| Compound | Symmetry | Functional | Calculated density [g/cc] | Formation energy ΔEcp relative to the most competing phases [meV/atom] | Energy of cohesion [eV atom⁻¹] | Fermi-level density of states [per eV per atom] |
|---|---|---|---|---|---|---|
| vanadium tungsten boride V₃WB₂ | Amm2, No. 38 | r²SCAN | 9.11 | 62 | 6.33 | 0.42 |